Simulation summary

chalcopyrite magnesium silicon arsenide (space group I-42d) / DFT (PBEsol) (remark: doubtful) / static k value 12.5